Computed values

transition-state theory on r2SCAN+rVV10 gives the reaction O-[C5H13O2Si]* + Ru(EtCp)2 → O-Ru(EtCp)* + [C5H13O2Si]EtCp (Ru(EtCp)2 = bis(ethylcyclopentadienyl)ruthenium) at a full inhibitor layer of trimethoxy(propyl)silane (bound by Si(nPr)(OMe)3 + H* → SiC5H13O2* + CH4O; 2.8 per nm²), less one molecule per cell, on a-SiO2 with a surface OH coverage of 4.1 per nm² (1.45 nm² slab cell, gas phase at 10 Pa) (remark: not checked against measurements; from a constrained structure, not a true saddle; one patch of a glass that a learned potential made; the slab has a lower form; with estimated vibrations) a log10 of the pre-exponential factor for the reaction from the adsorbed state in s⁻¹ at 250 °C of 11.1 and a log10 k_fwd (k_fwd in s⁻¹, adsorbed reactant) at 250 °C of -39.5.

ωB97M-V//ωB97X-D3(BJ) gives the gas-phase dissociative ionization e⁻ + HMe-amd → CH3NC(CH3)NH + CH3⁺ + 2 e⁻ (parent molecule: N,N'-dimethylacetamidine) a reaction threshold energy from thermochemistry at 0 K of 13.09 eV.

PBE0-D3(BJ) gives the gas-phase reaction ZnMe(CF3) → ZnMe + CF3 an interatomic distance from zinc to the carbon atom of the leaving ligand in the reactant of 1.982 Å, a total Mayer-Wiberg bond order to the leaving ligand of 0.46, an inverse compliance constant of the breaking bond of 203 N/m, a q_Bader(leaving ligand) in the reactant of -0.52 e and a vertical bond dissociation energy, electronic energy only of 332 kJ/mol.

HSE06 on r2SCAN geometries predicts that an O atom (bonded to 1 In and 2 Zn; 3.26 Å from the defect) at an O vacancy (charge 0; the missing O was bonded to 1 In and 3 Zn; nearest metals Zn at 1.6 Å, Zn at 1.8 Å, In at 1.9 Å, Zn at 2.5 Å and Ga at 3.3 Å) in a-InGaZnO4 (remark: such values missed their lab check; a learned potential made the glass) has a NQCC C_Q for ¹⁷O of 5.50 MHz.

transition-state theory on rev-vdW-DF2//r2SCAN+rVV10 gives the reaction ZrCl4 → ZrCl3* + Cl* on amorphous Si3N4 with 4.3 NH2 and 4.3 NH per nm² (1.16 nm² cell, gas at 10 Pa) (remark: this method missed its lab check on sticking probabilities; its edge-sharing tetrahedra may be unusually reactive; one patch of a glass that a learned potential made; the slab has a lower form; with estimated vibrations) a log10 k_fwd (k_fwd in s⁻¹, adsorbed reactant) at 250 °C of 0.1.

r2SCAN ΔSCF on HSE06 geometries gives an O atom (bonded to 2 Si at 1.63 to 1.67 Å with an angle of 141°; 3.4 Å from the defect's centre; 1.0 Å into the amorphous SiO2 from the Si0.75Ge0.25/SiO2 interface at the channel's upper face) at a Si dangling bond (backed by two Si and one Ge) (charge 0; spin moment 1 μB; 0.5 Å into the Si0.75Ge0.25 from the Si0.75Ge0.25/SiO2 interface at the channel's upper face) in a stack of HfO2/SiO2 on Si0.75Ge0.25(001) strained to Si (remark: atoms' shifts narrowly missed their lab check; one small model of the interface; the alloy is an ordered stand-in; the mean of any spin-split line) an O 1s BE shift vs. the same atom without the defect of -0.03 eV.

ωB97M-V//ωB97X-D3(BJ) predicts that the gas-phase reaction MoO2Br2 + HOSiH2OSiH2OH → MoO(OSiH2OSiH2OH)(OH)Br2 (second reactant: a molecular model of a pair of neighbouring silanols; surface modeled: silica) (remark: another of the model's groups binds in the highest saddle, which may lie too low) has an Eckart tunnelling factor κ at 100 °C for the highest TS of 3.4, an Eckart tunnelling factor κ at 200 °C for the highest TS of 2.1, an Eckart tunnelling factor κ at 300 °C for the highest TS of 1.6 and an Eckart tunnelling factor κ at 400 °C for the highest TS of 1.4.

ωB97M-V/SMD//B3LYP-D4 predicts that aqueous-phase Si–Ge bond scission in the SiGe cluster model Si(GeH3)(OH)2-GeH3 by HO2⁻ without O–O cleavage in the anion (associative pathway, 3 additional explicit waters, etchant concentration 1 mol/L) (remark: this method missed its lab check; the change with temperature is unreliable; ωB97M-V's barriers for Ge and SiGe are far above those from measured etch rates) has a Gibbs energy of activation at 80 °C taken as the largest increase from the reactants or any preceding minimum of 36.8 kJ/mol and a log10 of the Eyring rate constant per bond (s⁻¹) at 80 °C and 1 M etchant of 7.4.

r2SCAN+rVV10 predicts that AlMe2Cl adsorbed on bare RuAl(110) (coverage 1.00 per nm², intact) (remark: at best metastable, as a reacted form is lower in r2SCAN+rVV10) has a largest change in d(C–H) from the free to the adsorbed molecule of 0.022 Å.

r2SCAN+rVV10 predicts that iPrOH adsorbed on bare InP(110) (coverage 0.68 per nm², intact) has a shortest bond from adsorbate O to surface In of 2.31 Å, a largest change in d(C–O) from the free to the adsorbed molecule of 0.027 Å and a largest change in d(O–H) from the free to the adsorbed molecule of 0.020 Å.

RPBE on rescaled r2SCAN geometries predicts that an additional O atom in a-Ir45Ta55 (single cell, lowest-energy site, Ta neighbors at 2.00, 2.04, 2.06 and 2.10 Å, no ZPE) (remark: not checked against measurements; a site's energy may be too low, if the glass itself settled; a learned potential made the glass) has a lowest site solution energy per atom referenced to gaseous O2 in its triplet state of -3.02 eV.

DFT (r2SCAN) gives a Zn atom (with a share of the trapped electrons; neighbours O at 1.98, 2.00 and 2.00 Å; nearest metal Ga at 2.33 Å; 4.2 Å from the defect) at interstitial H (charge -1; as a hydroxyl; nearest metals Zn at 2.3 Å, Ga at 2.3 Å, Ga at 2.5 Å, Ga at 3.2 Å and Zn at 3.3 Å) in a-Ga-Zn-O (cation ratio Ga:Zn = 1:1) (remark: not checked against measurements; a learned potential made the glass; it may ionize in a larger cell; metals trap two of the electrons, and in HSE06 such forms are almost never as stable as charge +1; includes a lasting rearrangement of the glass; without the cell's charged background, about 0.2 eV higher per unit of positive charge; with the core hole its sign may differ) an initial-state ΔBE(Zn 1s) vs. the Zn mean in the defect-free film of 0.17 eV and a ΔEB(Zn 1s, initial state) with respect to the same site in the defect-free cell of -0.13 eV.

HSE06 on r2SCAN geometries gives an O atom (bonded to 3 Ga at 1.86 to 1.91 Å) in a-Ga2O3 (defect-free quenched configuration #1) (remark: such values missed their lab check; a learned potential made the glass) a NQCC C_Q for ¹⁷O of 4.58 MHz.

rev-vdW-DF2 predicts that the band of the scissor of CH2 bonded to C and S (one mode per cell) at the reacting site after the step EtSH → SEt* + H* (EtSH dissociates at a bond to H) on bare Cu(111) (0.9 nm² cell) (remark: not checked against measurements; the product may have lower forms) has a per-cell infrared absorption intensity for light polarized normal to the surface of 0.1 km/mol.

hybrid DFT (HSE06) gives the oxygen–phosphorus complex (O_i–P_Si) in 4H-silicon carbide (#186) (4H polytype, charge 0, spin 1/2, on the hexagonal site of Si, about Cs symmetry, nucleus: C with 4 Si at 1.88 to 1.89 Å, 4.43 Å from the atom with the most spin, mean of 2 alike) (remark: this charge is never the stable one) an A_iso(¹³C) of 18.5 MHz, an axial component b of the carbon-13 hyperfine tensor (A∥ = a + 2b) of 0.91 MHz, a local spin population from Voronoi analysis of 0.010 electrons, a s-projected spin magnetization within the atom's PAW sphere of 0.003 electrons and a p-orbital spin population in the atom's PAW sphere of 0.004 electrons.

transition-state theory on HSE06-D3(BJ)//r2SCAN+rVV10 predicts that (cyclopentadienyl)trimethoxohafnium adsorbed on Si(100) (2×1) reconstructed surface with every dimer atom capped by one H (1.18 nm² of surface per supercell) (remark: not checked against measurements) has a log10 of the molecular desorption rate constant in s⁻¹ at 150 °C of 12.3.